Calculated properties

crystal	symmetry	functional	remark	alloy formation enthalpy from the P42/mnm parent compounds TiO2 and HfO2 [meV per atom]
ordered Hf0.5Ti0.5O2	I41md	PBE	-	16.82
ordered Hf0.75Ti0.25O2	Immm	PBE	doubtful: the cell and its end members may not have kept one structure	17.33